1. wurtzite GaN with Zn on 16.7% of the cation sites and Ta on 8.33% of the cation sites, stress-free, one quasi-random Ga36Zn8Ta4N48 cell: r2SCAN+rVV10 average Born effective charge of Ga perpendicular to the c axis 2.71 e, mean Z*∥(Ga), parallel to c 2.82 e, average Born effective charge of Zn perpendicular to the c axis 1.91 e, mean Z*∥(Zn), parallel to c 2.09 e, average Born effective charge of Ta perpendicular to the c axis 3.69 e, mean Z*∥(Ta), parallel to c 4.24 e
2. wurtzite GaN with Gd on 16.7% of the cation sites, (0001) film at +1% biaxial strain, one quasi-random Ga40Gd8N48 cell: r2SCAN+rVV10 average Born effective charge of Ga perpendicular to the c axis 2.70 e, mean Z*∥(Ga), parallel to c 2.78 e, average Born effective charge of Gd perpendicular to the c axis 3.19 e, mean Z*∥(Gd), parallel to c 3.55 e, average Born effective charge of N perpendicular to the c axis -2.78 e, mean Z*∥(N), parallel to c -2.91 e
3. wurtzite GaN with 16.7% Sc on the cation sublattice, (0001) film at -3% biaxial strain, one quasi-random Ga40Sc8N48 cell: r2SCAN+rVV10 average Born effective charge of Ga perpendicular to the c axis 2.62 e, mean Z*∥(Ga), parallel to c 2.78 e, average Born effective charge of Sc perpendicular to the c axis 3.07 e, mean Z*∥(Sc), parallel to c 3.17 e, average Born effective charge of N perpendicular to the c axis -2.70 e, mean Z*∥(N), parallel to c -2.84 e
4. wurtzite GaN with Er on 41.7% of the cation sites, stress-free, one quasi-random Ga28Er20N48 cell: r2SCAN+rVV10 average Born effective charge of Ga perpendicular to the c axis 2.75 e, mean Z*∥(Ga), parallel to c 2.81 e, average Born effective charge of Er perpendicular to the c axis 2.98 e, mean Z*∥(Er), parallel to c 3.28 e, average Born effective charge of N perpendicular to the c axis -2.85 e, mean Z*∥(N), parallel to c -3.00 e
5. tetragonal (P42/nmc) Hf0.5Zr0.5O2 with Ga on 12.5% of the cation sites and compensating vacancies on 3.12% of the O sites, clamped to the polar phase's (001) plane at +2% biaxial strain, in its own lowest orientation, one quasi-random Hf14Zr14Ga4O62 cell: r2SCAN+rVV10 (remark: the tetragonal cell is distorted, and is tetragonal only on average) ⟨Z*⟩ of Ga 3.22 e, ⟨Z*⟩ of Hf 5.14 e, ⟨Z*⟩ of Zr 5.21 e, ⟨Z*⟩ of O -2.55 e
6. wurtzite GaN with 4.17% B on the cation sublattice, (0001) film at +2% biaxial strain, one quasi-random Ga46B2N48 cell: r2SCAN+rVV10 average Born effective charge of Ga perpendicular to the c axis 2.66 e, mean Z*∥(Ga), parallel to c 2.78 e, average Born effective charge of B perpendicular to the c axis 2.45 e, mean Z*∥(B), parallel to c 2.36 e, average Born effective charge of N perpendicular to the c axis -2.65 e, mean Z*∥(N), parallel to c -2.76 e
7. zinc- and hafnium-codoped wurtzite GaN, with 25% and 25% of cation sites occupied, respectively, stress-free, one quasi-random Ga24Zn12Hf12N48 cell: r2SCAN+rVV10 average Born effective charge of Ga perpendicular to the c axis 2.76 e, mean Z*∥(Ga), parallel to c 2.85 e, average Born effective charge of Zn perpendicular to the c axis 1.94 e, mean Z*∥(Zn), parallel to c 2.05 e, average Born effective charge of Hf perpendicular to the c axis 3.60 e, mean Z*∥(Hf), parallel to c 4.12 e
8. ZrO₂ with the monoclinic P21/c structure, Ga acceptors on 6.25% of the cation sublattice, O-site vacancies (1.56%) providing charge compensation, clamped to the polar phase's (001) plane at +1% biaxial strain, in its own lowest orientation, one quasi-random Zr30Ga2O63 cell: r2SCAN+rVV10 ⟨Z*⟩ of Ga 3.50 e, ⟨Z*⟩ of Zr 5.27 e, ⟨Z*⟩ of O -2.62 e
9. calcium- and niobium-codoped wurtzite GaN, with 33.3% and 16.7% of cation sites occupied, respectively, stress-free, one quasi-random Ga24Ca16Nb8N48 cell: r2SCAN+rVV10 average Born effective charge of Ga perpendicular to the c axis 2.81 e, mean Z*∥(Ga), parallel to c 2.77 e, average Born effective charge of Nb perpendicular to the c axis 4.17 e, mean Z*∥(Nb), parallel to c 4.04 e, average Born effective charge of Ca perpendicular to the c axis 2.17 e, mean Z*∥(Ca), parallel to c 2.33 e
10. magnesium- and zirconium-codoped wurtzite GaN, with 16.7% and 16.7% of cation sites occupied, respectively, (0001) film at 0% biaxial strain, one quasi-random Ga32Mg8Zr8N48 cell: r2SCAN+rVV10 average Born effective charge of Ga perpendicular to the c axis 2.70 e, mean Z*∥(Ga), parallel to c 2.80 e, average Born effective charge of Mg perpendicular to the c axis 1.88 e, mean Z*∥(Mg), parallel to c 2.04 e, average Born effective charge of Zr perpendicular to the c axis 3.85 e, mean Z*∥(Zr), parallel to c 4.26 e
11. Ga,F-codoped monoclinic ZrO₂ (P21/c) with Ga on 12.5% of cation sites and F on 6.25% of anion sites, stress-free, one quasi-random Zr28Ga4O60F4 cell: r2SCAN+rVV10 ⟨Z*⟩ of Ga 3.54 e, ⟨Z*⟩ of Zr 5.21 e, ⟨Z*⟩ of O -2.56 e, ⟨Z*⟩ of F -1.54 e
12. wurtzite GaN with 16.7% Y on the cation sublattice, (0001) film at 0% biaxial strain, one quasi-random Ga40Y8N48 cell: r2SCAN+rVV10 average Born effective charge of Ga perpendicular to the c axis 2.67 e, mean Z*∥(Ga), parallel to c 2.77 e, average Born effective charge of Y perpendicular to the c axis 3.22 e, mean Z*∥(Y), parallel to c 3.49 e, average Born effective charge of N perpendicular to the c axis -2.76 e, mean Z*∥(N), parallel to c -2.89 e
13. zinc- and zirconium-codoped wurtzite GaN, with 16.7% and 16.7% of cation sites occupied, respectively, stress-free, one quasi-random Ga32Zn8Zr8N48 cell: r2SCAN+rVV10 average Born effective charge of Ga perpendicular to the c axis 2.72 e, mean Z*∥(Ga), parallel to c 2.83 e, average Born effective charge of Zn perpendicular to the c axis 1.92 e, mean Z*∥(Zn), parallel to c 2.04 e, average Born effective charge of Zr perpendicular to the c axis 3.92 e, mean Z*∥(Zr), parallel to c 4.38 e
14. wurtzite GaN with 8.33% Fe on the cation sublattice, stress-free, one quasi-random Ga44Fe4N48 cell: r2SCAN+rVV10 average Born effective charge of Ga perpendicular to the c axis 2.67 e, mean Z*∥(Ga), parallel to c 2.80 e, average Born effective charge of Fe perpendicular to the c axis 2.26 e, mean Z*∥(Fe), parallel to c 2.53 e, average Born effective charge of N perpendicular to the c axis -2.63 e, mean Z*∥(N), parallel to c -2.77 e
15. wurtzite GaN doped with 41.7% Sc on the cation sites, with the dopants aligned in continuous columns along the c axis, stress-free, Ga28Sc20N48 cell: r2SCAN+rVV10 average Born effective charge of Ga perpendicular to the c axis 2.74 e, mean Z*∥(Ga), parallel to c 2.76 e, average Born effective charge of Sc perpendicular to the c axis 3.07 e, mean Z*∥(Sc), parallel to c 3.29 e, average Born effective charge of N perpendicular to the c axis -2.88 e, mean Z*∥(N), parallel to c -2.98 e
16. calcium- and tin-codoped wurtzite GaN, with 8.33% and 8.33% of cation sites occupied, respectively, stress-free, one quasi-random Ga40Ca4Sn4N48 cell: r2SCAN+rVV10 average Born effective charge of Ga perpendicular to the c axis 2.66 e, mean Z*∥(Ga), parallel to c 2.77 e, average Born effective charge of Ca perpendicular to the c axis 2.17 e, mean Z*∥(Ca), parallel to c 2.32 e, average Born effective charge of Sn perpendicular to the c axis 3.27 e, mean Z*∥(Sn), parallel to c 3.55 e